{"compound": "wurtzite BeO", "space_group": "P63mc", "system": "F on O's site next to interstitial H", "method": "HSE06", "(+2/0) charge transition level above the VBM [eV]": 4.35, "(+2/0) charge transition level below the CBM [eV]": 5.23, "(0/-2) charge transition level above the VBM [eV]": 8.53, "(0/-2) charge transition level below the CBM [eV]": 1.05}
{"compound": "4H-carborundum", "system": "defect pair of a Si monovacancy and substitutional Ga on the Si site (VSi–GaSi)", "method": "HSE06", "remark": "Ga_Si–v_Si(0) can rearrange into a lower defect; Ga_Si–v_Si(-1) can rearrange into a lower defect; Ga_Si–v_Si can rearrange into a lower defect", "(0/-1) charge transition level above the VBM [eV]": 0.73, "(0/-1) charge transition level below the CBM [eV]": 2.41}
{"compound": "silicon diphosphate", "space_group": "P63/m, no. 176", "system": "substitutional N on the O site (NO), site 2c at 1/3 2/3 0.25", "method": "r2SCAN with HSE06 band edges", "(0/-1) charge transition level above the VBM [eV]": 2.55, "(0/-1) charge transition level below the CBM [eV]": 5.64}
{"compound": "Ba2BiInSe5", "space_group": "Cmc21, no. 36", "system": "Se monovacancy (VSe), site 4a at 0 0.5 0.91", "method": "DD-RSH-CAM", "remark": "further charges may be stable", "(+2/0) charge transition level above the VBM [eV]": 1.21, "(+2/0) charge transition level below the CBM [eV]": 0.83}
{"compound": "LiSi2N3", "space_group": "Cmc21", "system": "Pr on Li's site", "method": "r2SCAN with HSE06 band edges", "remark": "4f levels left out", "(-1/-2) charge transition level above the VBM [eV]": 5.46, "(-1/-2) charge transition level below the CBM [eV]": 1.05}
{"compound": "bismuth scandium oxide", "space_group": "R3c, no. 161", "system": "substitutional Fe on the Sc site (FeSc)", "method": "r2SCAN with HSE06 band edges", "remark": "further charges may be stable", "(+2/0) charge transition level above the VBM [eV]": 1.11, "(+2/0) charge transition level below the CBM [eV]": 3.18, "(0/-1) charge transition level above the VBM [eV]": 3.05, "(0/-1) charge transition level below the CBM [eV]": 1.24, "(-1/-3) charge transition level above the VBM [eV]": 3.81, "(-1/-3) charge transition level below the CBM [eV]": 0.48}
{"compound": "ClNbO8Pb2Se2", "space_group": "P21, no. 4", "system": "O monovacancy (VO), site 2a at 0.33 0.51 0.76", "method": "DD-RSH-CAM", "remark": "further charges may be stable", "(+2/0) charge transition level above the VBM [eV]": 2.92, "(+2/0) charge transition level below the CBM [eV]": 1.73}
{"compound": "α-Al4C4Si", "system": "Al antisite on the Si site (AlSi)", "method": "r2SCAN with HSE06 band edges", "(0/-1) charge transition level above the VBM [eV]": 0.10, "(0/-1) charge transition level below the CBM [eV]": 1.84}
{"compound": "As4Ga2MgSn", "space_group": "I-42m, no. 121", "system": "Sn monovacancy (VSn)", "method": "r2SCAN+rVV10 with HSE06 band edges", "remark": "further charges may be stable", "(+2/0) charge transition level above the VBM [eV]": 0.52, "(+2/0) charge transition level below the CBM [eV]": 0.64, "(0/-1) charge transition level above the VBM [eV]": 0.81, "(0/-1) charge transition level below the CBM [eV]": 0.35, "(-1/-2) charge transition level above the VBM [eV]": 0.97, "(-1/-2) charge transition level below the CBM [eV]": 0.20}
{"compound": "B6O13Zn4", "space_group": "I-43m, no. 217", "system": "substitutional Mn on the Zn site (MnZn)", "method": "r2SCAN with HSE06 band edges", "(+2/+1) charge transition level above the VBM [eV]": 0.56, "(+2/+1) charge transition level below the CBM [eV]": 4.92, "(+1/0) charge transition level above the VBM [eV]": 1.63, "(+1/0) charge transition level below the CBM [eV]": 3.85}
{"compound": "C", "space_group": "Fd-3m", "system": "Al on C's site next to interstitial C", "method": "HSE06", "remark": "Al_C–C_i(+2) has rearranged away from the named sites", "(+2/0) charge transition level above the VBM [eV]": 1.19, "(+2/0) charge transition level below the CBM [eV]": 4.12}
{"compound": "O9Sr3W2", "space_group": "C2/c, no. 15", "system": "Sr self-interstitial (Sr_i)", "method": "DD-RSH-CAM", "remark": "further charges may be stable", "(+2/+1) charge transition level above the VBM [eV]": 4.30, "(+2/+1) charge transition level below the CBM [eV]": 1.15, "(+1/0) charge transition level above the VBM [eV]": 4.51, "(+1/0) charge transition level below the CBM [eV]": 0.95}
{"compound": "GeSc2Te4", "space_group": "C2/m, no. 12", "system": "Sc antisite on the Ge site (ScGe)", "method": "DD-RSH-CAM", "(+1/0) charge transition level above the VBM [eV]": 0.76, "(+1/0) charge transition level below the CBM [eV]": 0.00}
{"compound": "2H-aluminium nitride", "system": "defect pair of substitutional Ti on the Al site and substitutional Hf on the Al site (TiAl–HfAl)", "method": "HSE06", "(+2/+1) charge transition level above the VBM [eV]": 2.84, "(+2/+1) charge transition level below the CBM [eV]": 2.75, "(+1/0) charge transition level above the VBM [eV]": 4.15, "(+1/0) charge transition level below the CBM [eV]": 1.45, "(0/-1) charge transition level above the VBM [eV]": 5.04, "(0/-1) charge transition level below the CBM [eV]": 0.56}
{"compound": "BeK4P2", "space_group": "R-3m, no. 166", "system": "substitutional Li on the Be site (LiBe)", "method": "HSE06", "remark": "further charges may be stable", "(0/-1) charge transition level above the VBM [eV]": 0.77, "(0/-1) charge transition level below the CBM [eV]": 1.12}
{"compound": "GaIn3P4", "space_group": "P-43m, no. 215", "system": "P monovacancy (VP)", "method": "r2SCAN with HSE06 band edges", "remark": "further charges may be stable", "(+3/+1) charge transition level above the VBM [eV]": 0.10, "(+3/+1) charge transition level below the CBM [eV]": 1.47, "(+1/-1) charge transition level above the VBM [eV]": 1.08, "(+1/-1) charge transition level below the CBM [eV]": 0.49}